DFT results

clean (110) surface of tungsten, band of the W-C stretch of CH bonded to two C and W (mixed with the skeletal bend at CH bonded to two C and W; skeletal bend at C bonded to two C, N and two W; the higher in wavenumber of 2 such; one mode per cell) at the reacting site after the step aniline → NHPh* + H* (aniline dissociates at a bond to H), cell covering 1.1 square nanometres
functional: r²SCAN+rVV10
remark: the product may have lower forms
mean internuclear distance r of the bonds taking part in the stretch: 2.179 Å
bond-parallel Cartesian force constant k∥ between the two bonded atoms: 8.2 eV/Å²
relative weight of the specified vibration in the band: 44 %

zinc-blende ZnS in F-43m, interstitial Cr
functional: HSE06
remark: a lower state may be missing; this method missed its lab check on levels
zero-phonon line for electron capture in charge state +2: 2.34 eV
relaxation energy for electron capture in charge state +2: 0.88 eV
PL peak position for radiative electron capture by the +2 charge state: 1.45 eV
luminescence band width at 300 K for capture of an electron by the defect with charge +2: 0.52 eV

6-atom magnesium cluster adsorbed on the α-cristobalite SiO2(101) surface bearing 2.4 trimethylsiloxy and 2.4 OH groups per nm²
functional: r²SCAN+rVV10
remark: this method missed its lab check; reactions weren't searched for, so a lower one may exist
energy of the surface-bond-breaking configuration relative to the lowest-energy intact configuration: -3.74 eV

monoclinic HfO2 in P21/c, Os on Hf's site, charge -3, spin 1/2, about C1 symmetry, nucleus: O with 2 Hf at 2.02 to 2.13 Å and 1 Os at 2.09 Å, 2.09 Å from the atom with the most spin
functional: r²SCAN on HSE06 geometries
remark: this charge is never the stable one; in a test radical the isotropic part was over 25% off the all-electron value
¹⁷O A_iso: 0.68 MHz
axial component of the ¹⁷O hyperfine tensor, (A∥ − A_iso)/2: -1.15 MHz

hexagonal La2O3 in P-3m1, Ge on La's site, net spin 0 μB at charge -1 and 1 μB at charge -2
functional: DD-r²SCAN
remark: one charge is never the lowest (negative U); such values missed their lab check
vertical photoionization energy for electron emission from charge state -2: 2.83 eV

rutile TiO2 supercell (16 formula units) containing 1 interstitial H plus 1 B substituting for Ti, lowest-energy config. found, stress σ = 0, s.g. P1
functional: DD-PBE0 on r²SCAN+rVV10 geometries
remark: not checked against measurements; the rutile cell can't hold a distortion that may lower it
computed Eg: 3.21 eV

RuAl(110) with 1.0 F per nm² on its terrace, etch step *RuF3 + *F → RuF4(g) (the Ru is an adatom, and takes F from the terrace), 1.00 nm² cell
functional: r²SCAN+rVV10
remark: not checked against measurements; its electronic state is in doubt; r2SCAN+rVV10's magnetism here may be an artefact
surface reaction energy before product desorption: 1.07 eV

an N vacancy near the interface of SiO2 on the polar faces of Al0.25Ga0.75N, 3.2 Å into the Al0.25Ga0.75N from interface 2, the N face, (000-1), of Al0.25Ga0.75N against SiO2, at a site bonded to 2 Al + 2 Ga
functional: HSE06
remark: one site in one model; includes a wider rearrangement of the stack; not converged with the cell's size; this method missed its lab check; includes rebonding
ε_vert(0→-1) − E_VBM(Al0.25Ga0.75N): 4.57 eV
lattice relaxation energy following the vertical 0 → -1 transition: 0.93 eV
ε_vert(-1→0) − E_VBM(Al0.25Ga0.75N): 2.55 eV
lattice relaxation energy following the vertical -1 → 0 transition: 1.09 eV
ΔQ (0/-1): 15.5 amu^½ Å

Cr monomer on bare MgO(100)
functional: HSE06+D3(BJ)//r²SCAN+rVV10
remark: the same calculation in r2SCAN+rVV10 missed its lab check on metal adatoms
energy of adsorption from the free atom (negative for stable adsorption): -0.782 eV

cleavage of the Si–Ge bond by aqueous HF2⁻ in the SiH2(GeH3)-GeH3 cluster model of SiGe, 6 additional explicit H₂O, etchant at 1 mol L⁻¹, associative reaction path
functional: LC-ωPBE-D3(BJ)/SMD//B3LYP-D4
remark: this method missed its lab check; no saddle was found, so a constrained structure stands in for it
Gibbs free energy of TS2 (Si–Ge bond cleavage) relative to the separated reactants at 25 °C: 102.0 kJ mol⁻¹
ΔG(TS3) vs. separated reactants (Si–F formation, H transfer, 25 °C): 106.0 kJ mol⁻¹

rupture of the Al–O linkage of Al(OH)2(H2O)-OAl(OH)2(H2O) (a molecular model of Al2O3) in water on attack by HO2⁻ (whose O–O linkage stays intact), 3 added explicit waters, c(etchant) = 1 mol/L, via initial addition of the new group to the metal
functional: LC-ωPBE-D3(BJ)/SMD//B3LYP-D4
remark: this method missed its lab check; the change with temperature is unreliable; the metal has fewer neighbors than in many solids, so may react far more easily than its film; the metal may hold too few waters; ωB97M-V's barriers on metals are below measured ones; forms with a further bridge, which can be much lower, were left out
log10 of the per-bond transition state theory rate in s⁻¹ at 80 °C in 1 M etchant: 6.3

fluorinated α-Al2O3(0001), with 15.3 F per nm², ligand transfer F* + SiH2Cl2 → Cl* + SiH2FCl, which hands Cl to a top Al atom (originally bonded to 3 O and 3 F), 1.37 nm² cell
functional: HSE06-D3(BJ)//r²SCAN+rVV10
remark: not checked against measurements; a surface atom is also pulled from its site; the product has a lower form
energy change of reaction, separated reactants to products after desorption: 2.34 eV
desorption energy of the volatile product: 0.59 eV

dissociation of adsorbed OH into adsorbed H and O on the Si-terminated (112) surface of tetragonal WSi2 precovered with 14.5 O per nm², 1.24 nm² of surface per periodic cell
functional: rev-vdW-DF2
remark: the layer has a lower arrangement that the search missed; the surface itself rearranges; the layer rearranges into a lower form than its reference; may include a further rebuilding of the surface
length of the breaking O-H bond in the transition state: 1.34 Å
TS imaginary mode frequency with a frozen slab (absolute value): 1143 1/cm
Q_ads^TS (Bader, net): -1.33 e
ZPE correction to Ea,fwd: -0.16 eV

amorphous Ga2O3, Ga atom (bonded to 5 O at 1.87 to 2.03 Å) (the higher in coupling of 2 such), defect-free, quenched sample 7
functional: LAK on r²SCAN geometries
remark: such values missed their lab check; a learned potential made the glass
⁷¹Ga NMR quadrupolar coupling parameter C_Q: 19.8 MHz

a free-standing (011) film of 8 cation layers cut from antipolar orthorhombic (Pbca) Hf0.5Zr0.5O2, indexed on a 10.0 × 5.2 × 5.1 Å cell, Hf and Zr in alternate planes, with 3 H2O taken up on each face per 73 Å² cell
functional: r²SCAN+rVV10
remark: not checked against measurements; sensitive to the arrangement of H; the k-mesh can miss a band edge
E_vac − E_VBM at the surface with the higher E_vac: 6.79 eV
E_vac − E_VBM at the surface with the lower E_vac: 6.67 eV
electron affinity χ on the side with the higher vacuum level: 2.36 eV
electron affinity of the surface with the lower vacuum level: 2.25 eV
computed Eg (counting any surface states): 4.42 eV

amorphous InGaO_x (In/Ga = 1/5), Ga atom (bonded to 4 O; 3.57 Å from the defect) at an O vacancy holding one H (charge +1; as H on metal; the missing O was bonded to 3 Ga; nearest metals Ga at 1.8 Å, Ga at 1.9 Å, Ga at 2.2 Å, Ga at 3.6 Å and Ga at 3.8 Å)
functional: r2SCAN
remark: such values missed their lab check; a learned potential made the glass
⁷¹Ga NMR quadrupolar coupling parameter C_Q: 17.4 MHz
asymmetry parameter of the nuclear quadrupole interaction: 0.78

CH3O adsorbed on Rh(111) precovered with 9.9 F per nm², 1.01 nm² cell
functional: RPBE//rev-vdW-DF2
remark: the same calculation in rev-vdW-DF2 missed its lab check on clean surfaces
formation energy taking CH4(g), H2O(g) and H2(g) as reference states: 1.68 eV
ΔE_ads relative to the clean surface (positive = weaker adsorption): 0.01 eV

Hf0.5Zr0.5O2:(Ba,Nb) in the polar Pca2₁ phase, on 6.25% and 12.5% of cation sites respectively, fully relaxed, one Hf13Zr13Nb4Ba2O64 SQS, uniform switching through the tetragonal P4_2/nmc structure
functional: r²SCAN+rVV10
remark: this method missed its lab check; real films switch at far lower fields
intrinsic Ec from the steepest slope of the path (forward): 12.0 MV/cm
Ec (intrinsic, max. path slope, backward): 12.4 MV/cm

formation of N(CH3)2* and SiH3* from SiH3N(CH3)2* on the Si-terminated (10-12) face of NbSi2 precoated with silicon at 13.7 at./nm², 1.53 nm² of surface per periodic cell
functional: harmonic transition-state theory on optB88-vdW//rev-vdW-DF2
remark: the same calculation in rev-vdW-DF2 missed its lab check on clean surfaces' barriers; the layer has a lower arrangement that the search missed; the surface itself rearranges
log10 of the reactive uptake coefficient per gas-surface collision at T = 300 °C: -2.0

Ga_Hf near the a-HfO2/a-InGaZn4O7 interface, 0.4 Å from interface 2 in a-HfO2, coordinated by 7 O
functional: HSE06
remark: one site in one model
net spin moment, q = -1: 0.00 μB
shortest bond length of the Ga atom, to O, charge state -1: 1.883 Å
IAO charge of the Ga atom, charge state -1: 0.99 e

aqueous Ge-O scission with HF as the etching species (Ge(OH)3-OGe(OH)3 cluster for GeO2), no explicit water beyond the model, etchant concentration 1 mol·L⁻¹, secondary associative path (not the lowest found)
functional: r²SCAN-D4/SMD//B3LYP-D4
remark: this method missed its lab check
Gibbs free energy barrier at 25 °C (largest rise from the reactants or any preceding minimum): 77.4 kJ mol⁻¹

an N dangling bond (backed by two Si) near the interface of Si3N4 on the polar faces of GaN, 3.3 Å into the amorphous Si3N4 from interface 1, the Ga face, (0001), of GaN against Si3N4, total charge 0, reaction: N• + H2 → N-H + H
functional: r²SCAN+rVV10
remark: one path at one site in one model; not checked against measurements
energy of the reaction-path starting point relative to the neutral dangling bond and H2 at infinite separation: 0.34 eV
energy at the top of the minimum-energy path relative to the unreacted neutral dangling bond and isolated H2: 0.52 eV
final-state energy relative to the isolated neutral dangling bond and gas-phase H2: -0.18 eV
reaction energy for infinitely separated reactants and products: -0.08 eV

HI adsorbed on an Ir(111) slab already carrying 2.5 Me-amd per nm², 1.61 nm² cell, Me-amd: N,N'-dimethylacetamidinate
functional: rev-vdW-DF2
d(I–H) in the adsorbate: 1.69 Å

antiparallel bilayer of CdI2-type ZnBr2 on ZrS2 in AbC CbA stacking, stacking sequence read from the bottom up, capital letters denote anions, lattice-matched by strain
functional: HSE06-D3(BJ) on r²SCAN+rVV10 geometries
remark: not checked against measurements
dipole potential step (upper vacuum relative to lower vacuum): 64.6 mV